Simulation summary

BaAg2AuZn (I4mm); PET-MAD-S 1.6 (machine-learned potential); elastic constant C44: 18.59 GPa; Poisson's ratio (Hill average): 0.380; longitudinal speed of sound in a polycrystal: 2.948 km/s; transverse speed of sound in a polycrystal: 1.296 km/s; elastic Debye temperature: 151.9 K